First-principles data

Compound, measured, Theory, Computed band gap with spin-orbit coupling [eV]
stannite SnMgCu2S4, band gap 1.6 eV, derived from HSE06 and from r²SCAN's bands fitted to HSE06's (with spin-orbit coupling), 1.47